Compound; Space group; Case; Method; Remark; Result
α-cristobalite SiO2(101) surface with 4.9 single silanols/nm²; -; "etch step (*O)3SiF + HF(g) → (*O)2SiF2 + *OH (HF breaking the Si-O back bond; biaxially strained by -2%), 1.57 nm² cell"; rev-vdW-DF2//r²SCAN+rVV10; "r2SCAN+rVV10 missed its lab check on barriers; a lower path may exist"; "energy barrier from the adsorbed reactants to the transition state 1.59 eV; E_TS (relative to separated reactants) 0.95 eV; reverse activation barrier 0.75 eV"
RuSi; Pm-3m, #221; Li_Ru, rich limits set by the pure elements or spontaneous vacancies, ignoring other compounds; optB86b-vdW on r²SCAN geometries; not checked against measurements; "Li impurity formation energy in the Ru-rich limit, referenced to bulk Li 1.01 eV; Li impurity formation energy in the Si-rich limit, referenced to bulk Li 0.41 eV"
fluorinated bixbyite Y2O3(111) surface (3.1 bridging F/nm²); -; "C atom (in C2H5S; bonded to 3 H and C) of reacted EtSH (split into C2H5S (on Y) and H (on O)), coverage 0.52 per nm²"; PBEsol ΔSCF on r²SCAN+rVV10 geometries; "not checked against measurements; other products may be lower"; C 1s binding energy shift relative to C bonded to 3 H and C in gas-phase ethanethiol -1.35 eV
bulk crystalline AlF3; R-3c; etch reaction AlF3(s) + 2 Hacnac(g) → AlF(acnac)2(g) + 2 HF(g) (acnac = 4-iminopent-2-en-2-olate); ωB97M-V//r²SCAN+rVV10; only r2SCAN+rVV10 has a lab check's verdict; overall ΔE per removed atom 2.36 eV
single absorbed water molecule (intact H₂O or 2 OH) in bulk amorphous In-Zn oxide, In:Zn = 2:1; -; at a site beside a void where it rests at charge 0 as two hydroxyls, with O bonded to In at 2.26 Å, In at 2.27 Å, In at 2.31 Å, and O bonded to Zn at 1.99 Å, In at 2.18 Å, Zn at 2.25 Å; HISS; "a learned potential made the glass; not checked against measurements, and a related check on crystals missed; one site in one model"; energy of two hydroxyls relative to the intact molecule -0.94 eV
antipolar orthorhombic (Pbca) HfO2 with La on 12.5% of the cation sites and compensating vacancies on 3.12% of the O sites, with the dopants filling adjacent cation planes in turn, normal to the polar phase's a axis; -; stress-free, Hf28La4O62 cell; DFT (LDA); not checked against measurements; "minimum pseudocubic lattice parameter 5.015 Å; intermediate edge length of the pseudocubic cell 5.078 Å; max(a_pc, b_pc, c_pc) 5.245 Å"
diamond-cubic Ge; -; Sn_Ge-Li_i, at the measured lattice, charge +1, C2v symmetry; DFT-r2SCAN; -; "average distance between the defect Li and its 4 neighbouring Ge atoms in a supercell of 64 lattice sites sampled at a single k-point 2.546 Å; net spin magnetic moment 0 μB"
gas-phase dissociation Mg(NHMe)(NEtMe) → Mg(NEtMe) + NHMe; -; -; B2GP-PLYP-D3(BJ)//ωB97X-D3(BJ); not checked against measurements; ΔE_diss(0 K) 3.16 eV